HSE06+D3(BJ) run on tetragonal Bi2CuAuO2S2 (No. 115) finished: calculated VBM–CBM gap = 1.15 eV
hybrid DFT (HSE06) run on orthorhombic intermetallic Ni2CuAl5 (No. 44), on the lattice of Ni2AgAl5 finished: calculated VBM–CBM gap = 0.00 eV
SCAN+rVV10 run on monoclinic SrBaGeAs2 (No. 4), +1.5% biaxial strain in the (001) plane finished: calculated VBM–CBM gap = 0.71 eV
hybrid DFT (HSE06) run on rhombohedral cesium lutetium sulfide CsLuS2 (No. 166) finished: calculated VBM–CBM gap = 3.05 eV